Crystal; Case; Method; Remark; Rice-Wang ΔW_sep per solute, no solute migration to a better surface site after cleavage (< 0 embrittling) [eV]
solute H at the Σ9 (111)/(-1-15) asymmetric grain boundary ([1-10] tilt axis) in fcc copper; one solute atom per 1.00 nm²; RPBE; only its sign in r2SCAN was checked against measurements; -0.55